First-principles data

PBEsol predicts that hcp Os (+2.25% (0001) biaxial strain) has a strain perpendicular to the (0001) plane of -1.282 %. PBEsol predicts that hexagonal YSc in No. 187 (+2.4% (0001) biaxial strain) has a strain perpendicular to the (0001) plane of -1.306 %. PBE gives GaAl3S6 in R3 (-0.8% biaxial strain in the (0001) plane) a strain perpendicular to the (0001) plane of 0.477 %. r2SCAN gives rhombohedral Zr₂Rh₄AlSb in No. 166 (-2% (0001) biaxial strain) a strain perpendicular to the (0001) plane of 2.623 %. PBEsol gives TiSiC2 in R3m (+0.75% biaxial strain in the (0001) plane) a strain perpendicular to the (0001) plane of -0.412 %. PBE gives rhombohedral Zr₄Ti₂NbN₇ in No. 166 (+0.5% (0001) biaxial strain) a strain perpendicular to the (0001) plane of -0.454 %. PBE predicts that Ge2SbAuTe5 in P3m1 (+1% biaxial strain in the (0001) plane) has a strain perpendicular to the (0001) plane of -1.551 %. PBEsol gives hexagonal LaRu₃Si₂ in No. 191 (-1.6% (0001) biaxial strain) a strain perpendicular to the (0001) plane of 1.760 %. PBEsol predicts that α-LiAlO2 in R-3m (-1.2% biaxial strain in the (0001) plane) has a strain perpendicular to the (0001) plane of 0.295 %. r2SCAN+D3(BJ) gives hexagonal Mo₃ReS₈ in No. 187 (-2.4% (0001) biaxial strain) a strain perpendicular to the (0001) plane of 1.395 %. PBE+D3(BJ) gives PbSiP2 in P3m1 (-0.5% biaxial strain in the (0001) plane) a strain perpendicular to the (0001) plane of 0.118 %. PBE+D3(BJ) predicts that trigonal MgAl₂SiO₆ in No. 164 (+1.5% (0001) biaxial strain) has a strain perpendicular to the (0001) plane of -1.121 %. PBE gives trigonal InSc₂N₃ in No. 164 (-0.8% (0001) biaxial strain) a strain perpendicular to the (0001) plane of 0.396 %. PBE+D3(BJ) gives rhombohedral Sb₂SeTe₂ in No. 160 (+0.8% (0001) biaxial strain) a strain perpendicular to the (0001) plane of -0.896 %. PBEsol gives rhombohedral NiAl₆ in No. 166 (-3.6% (0001) biaxial strain) a strain perpendicular to the (0001) plane of 2.698 %. PBEsol gives HfTa2NbN4 in P-6m2 (+2.4% biaxial strain in the (0001) plane) a strain perpendicular to the (0001) plane of -1.254 %. PBEsol gives rhombohedral FeCoSi₄ in No. 166 (-2.4% (0001) biaxial strain) a strain perpendicular to the (0001) plane of 3.012 %. PBEsol gives trigonal Hf₃Ru₃BiAs₂ in No. 143 (+4.5% (0001) biaxial strain) a strain perpendicular to the (0001) plane of -4.675 %. PBEsol gives SrPtSb in P-6m2 (+1.5% biaxial strain in the (0001) plane) a strain perpendicular to the (0001) plane of -2.119 %. PBE predicts that trigonal PbGe₂Se₃ in No. 164 (+0.8% (0001) biaxial strain) has a strain perpendicular to the (0001) plane of -0.675 %. PBEsol gives La2YLuO6 in P3m1 (-1.5% biaxial strain in the (0001) plane) a strain perpendicular to the (0001) plane of 1.746 %. PBE predicts that CdMnO2 in R-3m (+1.5% biaxial strain in the (0001) plane) (remark: not the ground state) has a strain perpendicular to the (0001) plane of -1.499 %. PBE+D3(BJ) gives Sn3GeS2Se6 in P-3m1 (-1.6% biaxial strain in the (0001) plane) a strain perpendicular to the (0001) plane of 1.699 %. PBE predicts that rhombohedral MgLu₄Pd₂Zn in No. 166 (+1.2% (0001) biaxial strain) has a strain perpendicular to the (0001) plane of -0.974 %.